Compound  Symmetry  System  Method  Remark  Result
Mo3S5Te  Cm  nanosheet, layer count 1  HSE06+D3  -  calculated Eg^dir 2.155 eV
Al2CS  P-4m2  Zn-for-Al substitution, 1 of 16 replaced  PBEsol+D3(BJ)  doubtful: it includes the strain energy of another functional's geometry  energy of substitution 2.40 eV
2H beta-gallium(II) selenide  -  Fe-for-Se substitution, 1 of 16 replaced  optPBE-vdW  doubtful: the moment doesn't fit the electron count, so bands are partly filled on this k-mesh  cell spin magnetic moment 2.227 Bohr magnetons; maximum site-projected spin moment 2.537 Bohr magnetons
Mn2CoO6  -  nanosheet  r²SCAN+rVV10  -  ionization potential 8.48 eV